Computed values

## SrMg$_{6}$Ag$_{4}$ (space group P$\bar{6}$m2, No. 187)
r²SCAN results
main component V$_{zz}$ of the EFG tensor at Sr: -1.67 ×10²¹ V/m²
Sr quadrupolar asymmetry parameter η$_{Q}$: 0.00
size of the Sr NMR quadrupolar coupling C$_{Q}$: 12.3 MHz
position of the highest-frequency peak in the strontium NQR spectrum: 2.05 MHz